1. In2O3 (amorphous), O atom (bonded to 4 In; 2.91 Å from the defect) at an O vacancy (charge 0; the missing O was bonded to 3 In; nearest metals In at 1.5 Å, In at 2.0 Å, In at 2.3 Å, In at 3.4 Å and In at 3.6 Å): LAK on r2SCAN geometries (remark: such values missed their lab check; a learned potential made the glass; it may ionize in a larger cell) ¹⁷O quadrupole coupling constant (C_Q) 4.12 MHz
2. gas-phase reaction CHCCHCCF2 → CHCCCCF2 + H: optB88-vdW//PBE0-D3(BJ) enthalpy of reaction at 298 K 316.9 kJ/mol
3. clean (110) facet of Mo, TaCl5 adsorbed on a full inhibitor layer of butanethiol (bound by BuSH → C4H9S* + ½ H2; 5.9 per nm²), simulation cell cross-section 1.54 nm²: transition-state theory on rev-vdW-DF2//r2SCAN+rVV10 (remark: not checked against measurements; with estimated vibrations) molecular desorption activation energy from the local Arrhenius slope at 400 °C 0.49 eV, log10 of the molecular desorption rate constant in s⁻¹ at 250 °C 11.9, log10 of the molecular desorption rate constant in s⁻¹ at 400 °C 13.0
4. I/Si(100)-(2×1) with I-Si-Si-I dimers, etch step (*Si)2(*SiI)SiI + HI(g) → (*Si)(*SiI)SiI2 + *SiH (HI breaking the Si-Si back bond), supercell cross-section 1.18 nm²: RPBE//r2SCAN+rVV10 (remark: not checked against measurements; includes the strain of a crowded layer) ΔE_ads prior to reaction (< 0 when bound) 0.03 eV, energy change on forming the product from the separated reactants 2.35 eV
5. aqueous silicon–hydrogen bond oxidation in the Si(SiH3)2F–H cluster model of Si with HO2⁻ as the oxidant, explicit solvation by 3 extra waters, 1 molar etchant, oxidation in more than one elementary step: ωB97M-V/C-PCM//B3LYP-D4 (remark: this method missed its lab check) free energy of the pre-reaction complex with respect to the isolated reactants at 25 °C 8.5 kJ/mol, ΔG of the adduct intermediate with respect to the separate reactants at 25 °C -38.5 kJ/mol, Gibbs energy ΔG of the post-reactive complex relative to the reactants at infinite separation (25 °C) -455.0 kJ/mol
6. the reaction (CH3)3CNH2* → (CH3)3CNH* + H* on Si-terminated TaSi2(10-12): RPBE//rev-vdW-DF2 activation energy from the adsorbed reactant 1.21 eV, apparent activation barrier, referenced to the gas-phase reactant 0.83 eV
7. amorphous InGaZnO4 of low density (5.53 g/cm³), Zn atom (bonded to 4 O; 3.55 Å from the defect) at interstitial H (charge +1; as a hydroxyl; nearest metals In at 2.6 Å, In at 2.7 Å, Zn at 2.8 Å, Zn at 3.0 Å and In at 3.1 Å): LAK on r2SCAN geometries (remark: such values missed their lab check; a learned potential made the glass) C_Q(⁶⁷Zn) -19.7 MHz
8. Si0.5Ge0.5(100)-p(2×2) (bare surface, buckled dimers), reaction PH2(tBu) → PH(tBu)* + H* (PH2(tBu) = (tert-butyl)phosphine), simulation cell cross-section 1.22 nm²: rev-vdW-DF2//r2SCAN+rVV10 (remark: r2SCAN+rVV10 missed its lab check on barriers; a lower path may exist; one random arrangement of the alloy) activation energy from the adsorbed state 0.87 eV, transition-state energy relative to the separated reactants -0.65 eV
9. a-Ga-Zn-O (cation ratio Ga:Zn = 5:1), Ga atom (bonded to 4 O; 3.95 Å from the defect) at an O vacancy holding one H (charge +1; as H on metal; the missing O was bonded to 3 Ga; nearest metals Ga at 2.0 Å, Ga at 2.4 Å, Ga at 2.5 Å, Ga at 3.1 Å and Zn at 3.5 Å): LAK on r2SCAN geometries (remark: such values missed their lab check; a learned potential made the glass) gallium-71 quadrupolar coupling C_Q 15.5 MHz
10. gas-phase dissociation 1-C4F8 → CF3CFCFCF2 + F, parent molecule: octafluoro-1-butene: B2GP-PLYP-D3(BJ)//ωB97X-D3(BJ) (remark: not checked against measurements) BDE at 0 K 4.47 eV
11. reaction of the HF2⁻ anion with Y(OH)2(H2O)–OY(OH)2(H2O) (model compound for Y2O3) that cleaves the Y–O linkage in water, 3 additional explicit waters, etchant concentration 1 mol/L, via initial coordination of the entering group to the metal: ωB97M-V/C-PCM//B3LYP-D4 (remark: this method missed its lab check; includes the metal's uptake of water; the metal may hold too few waters; forms with a further bridge, which can be much lower, were left out) free energy of the pre-reaction complex with respect to the isolated reactants at 25 °C -90.6 kJ/mol, activation free energy from the separated reactants to the first transition state (Y–F bond formation) at 25 °C -71.1 kJ/mol, Gibbs free energy of the first intermediate (bond intact, new non-water ligand on the metal) relative to the separated reactants at 25 °C -157.8 kJ/mol, Gibbs free energy change ΔG on going from the separated reactants to the second TS (Y–F bond formation) at 25 °C -107.1 kJ/mol, Gibbs free energy of the second intermediate (bond intact, new non-water ligand on the metal) relative to the separated reactants at 25 °C -191.5 kJ/mol, ΔG(TS3, Y–O cleavage) vs. separated reactants at 25 °C -126.7 kJ/mol
12. oxygen dangling bond (two hafnium neighbors) with added hydrogen close to the interface of amorphous HfO2 on single-layer WS2, at a depth of 1.2 Å in amorphous HfO2 from interface 1: HSE06+D3(BJ) (remark: one site in one model) total spin moment in charge state 0 0.00 Bohr magnetons